DFT results

- hexagonal SrCaNI [P$\bar{6}$m2], P3m1 atomic arrangement with 0% mixed pairs: DFT-PBEsol relative energy vs. P63mc ordering 0.876 meV per atom
- orthorhombic ordered GaSb$_{0.25}$As$_{0.75}$ [Cmc2$_{1}$]: DFT-PBEsol relative energy vs. P63mc ordering 2.446 meV per atom